The initial uptake of tetrakis(dimethylamido)molybdenum with no inhibitor on clean Mo(110) vs. SiOCH modelled as methylated a-SiO$_{2}$ with 2.8 Si-CH$_{3}$/nm² and 1.4 OH/nm² (gas-phase precursor at a pressure of 10 Pa) was studied in transition-state theory on r2SCAN+rVV10 (no better than guessing on published processes) (remark: this method missed its lab check on sticking probabilities; first steps on ideal surfaces, not a film's selectivity; one patch of a glass that a learned potential made; the slab may have a lower form; this approach missed its lab check on selectivity; uptake on Mo(110) may be too high), where its log10 of the uptake rate on Mo(110) over that on SiOCH (150 °C) equals 0.0, its log10 of the uptake rate on Mo(110) over that on SiOCH (250 °C) equals 0.0 and its log10 of the uptake rate on Mo(110) over that on SiOCH (350 °C) equals 0.3.